{"compound": "AlBP2", "space_group": "R3m", "method": "GGA-PBEsol", "second-order elastic constant C33 [GPa]": 282.9, "second-order elastic constant C44 [GPa]": 60.55, "Poisson's ratio (Voigt–Reuss–Hill average)": 0.228, "empirical Vickers hardness estimate [GPa]": 10.83, "polycrystalline longitudinal sound velocity [km/s]": 8.824, "vt (polycrystal) [km/s]": 5.237}
{"compound": "half-Heusler lithium zinc phosphide", "system": "at p = 8 GPa", "method": "GW (G0W0 from PBE)", "calculated minimum direct band gap [eV]": 2.933}